[PBE+D3(BJ)] Bi2BrICl4, sheet (remark: doubtful: it includes the strain energy of another functional's geometry): ΔHf = -0.97 eV per atom
[DFT (PBEsol)] InAlPAs [R3m, #160]: ΔHf = -0.32 eV per atom
[DFT (PBEsol)] CoNiAs₂ [Pnnm, #58]: ΔHf = -0.24 eV per atom
[DFT (PBEsol)] CrWN₂ [P3̄m1, #164]: unit-cell parameter a = 2.773 Å, length of lattice vector c = 5.393 Å, theoretical density = 12.20 g/cc, average nearest-neighbor distance = 2.063 Å, mean W–neighbor distance (6 nearest neighbors) = 2.157 Å
[DFT (r2SCAN)] In2GaAsP2 [Cc]: hole eff. mass (directional harmonic avg.) = 0.189 m0
[PET-OMat-S (machine-learned potential)] IrPd₃ [Pm3̄m, #221]: G_Hill = 72.46 GPa, Young's modulus (Voigt–Reuss–Hill average) = 193.0 GPa, frequency of the highest optical mode at Γ in the computed cell = 215.1 cm^-1, ΔH_mix from the Fm3̄m end members Pd and Ir = 125.7 meV per atom, Poisson's ratio (Hill) = 0.332, longitudinal wave velocity of the polycrystalline aggregate = 4.507 km/s
[PET-OMat-S (machine-learned potential)] CdHgZnTe₃ [Imm2, #44]: bulk elastic modulus = 36 GPa
[revPBE+D3(BJ)] Cd₂SSe(112̄0) surface [P3m1, #156], 8.6 Å thick film: calculated Eg = 1.79 eV
[DFT-LDA] rocksalt NaCl [Fm3̄m, #225], neutral Cuᵢ center, 32-atom cell, Na-rich growth conditions (remark: doubtful: it includes the strain energy of another functional's geometry): ΔEf = 3.78 eV
[DFT (PBE)] InGaO₃(0001) surface [R3̄, #148], 18.8 Å thick film: ionization potential (IP) = 6.21 eV
[DFT (PBE)] Sr2TaTiO6 [Fm-3m] (remark: doubtful: the cell and its end members may not have kept one structure): enthalpy of mixing ΔH_mix from the Pm3̄m end members SrTiO₃ and SrTaO₃ = -50.20 meV per atom
[DFT (PBEsol)] BPSO₃ [P1, #1]: mean clamped-ion dielectric constant = 3.428, mean long-wavelength refractive index = 1.851
[DFT-LDA] Sr₂CoH₆ [Fm3̄m, #225]: DOS within ~0.2 eV of EF = 0.175 states/eV per atom
[DFT (PBEsol)] Ti2MoAl [Fm-3m]: DOS within ~0.2 eV of EF = 0.708 states/eV per atom, mean Fermi velocity ⟨vF⟩ = 3.163 10⁵ m/s
[DFT (PBEsol)] zinc-blende CdSe [F-43m]: unit-cell parameter a = 6.090 Å, theoretical density = 5.628 g/cc, average nearest-neighbor distance = 2.637 Å, mean Se–neighbor distance (4 nearest neighbors) = 2.637 Å [experimental value: a = 6.05 Å (cubic, 300 K), density 5.74 g/cm³ (zincblende, 300 K)]
[DFT-LDA] Al2Cu [Immm], B substituting for Al, 1 in 18: DOS within ~0.4 eV of EF = 0.313 states/eV per atom